Simulation summary

r2SCAN meta-GGA predicts that a sheet of ordered In$_{0.5}$Ga$_{0.5}$Te (remark: doubtful) has an IP of 5.64 eV.